At the PBEsol level, WFe2Ni intermetallic [#123] (external pressure of 2.5 GPa) (remark: without LO-TO splitting) shows a highest phonon wavenumber at q = 0 (without LO–TO splitting) of 274 cm⁻¹.

According to HSE06, Cd3HgSTe3 [#6] (external pressure of 3 GPa) (remark: without LO-TO splitting) has a highest phonon wavenumber at q = 0 (without LO–TO splitting) of 268 cm⁻¹.

According to r2SCAN, MgZnGeS4 [#82] (-1.2% uniaxial deformation along [110]) (remark: without LO-TO splitting) has a highest phonon wavenumber at q = 0 (without LO–TO splitting) of 390 cm⁻¹.

According to HSE06, LiFeO3 [R-3] (remark: without LO-TO splitting) has a highest phonon wavenumber at q = 0 (without LO–TO splitting) of 666 cm⁻¹.

According to PBEsol, CoAuCu intermetallic [#156] (biaxially strained by +3% in the (11-20) plane, cell otherwise fixed) (remark: without LO-TO splitting) has a highest phonon wavenumber at q = 0 (without LO–TO splitting) of 216 cm⁻¹.

At the PBEsol level, pyrochlore Lu2V2O7 [#227] (-2.4% uniaxial deformation along [110]) (remark: without LO-TO splitting) shows a highest phonon wavenumber at q = 0 (without LO–TO splitting) of 681 cm⁻¹.

According to PBEsol, In3AlSb3As [#25] (remark: without LO-TO splitting) has a highest phonon wavenumber at q = 0 (without LO–TO splitting) of 305 cm⁻¹.

At the PET-OMat-S (machine-learned potential) level, Rh10SnPb intermetallic [#12] (uniaxial ε_[100] = +2%, ε⊥ = 0) (remark: without LO-TO splitting) shows a highest phonon wavenumber at q = 0 (without LO–TO splitting) of 203 cm⁻¹.

At the SevenNet-l3i5 (machine-learned potential) level, the strontium manganese antimonide SrMn2Sb2 [#164] (-2% equibiaxial strain in (0001)) (remark: not the ground state; without LO-TO splitting) shows a highest phonon wavenumber at q = 0 (without LO–TO splitting) of 138 cm⁻¹.

According to PBEsol, MoSi2-type Cr2Al (+1% uniaxial deformation along [100]) (remark: without LO-TO splitting) has a highest phonon wavenumber at q = 0 (without LO–TO splitting) of 394 cm⁻¹.

At the PBEsol level, MnPdNi4 [F-43m] (remark: without LO-TO splitting) shows a highest phonon wavenumber at q = 0 (without LO–TO splitting) of 428 cm⁻¹.

At the PBEsol level, YZrSn intermetallic [#129] (remark: without LO-TO splitting) shows a highest phonon wavenumber at q = 0 (without LO–TO splitting) of 209 cm⁻¹.